First-principles data

The point defect Ni_Cu in SnZnCu2Se4 (space group I-42m) (1 in 8) was studied in vdW-DF-cx, where its theoretical energy gap between occupied and unoccupied states equals 0.000 eV.
Within PBE, the neutral point defect V_Si (next to 4 Si) in ordered Ge0.25Si0.75 (space group P3m1) (72-atom cell) is found to have a theoretical energy gap between occupied and unoccupied states of 0.000 eV.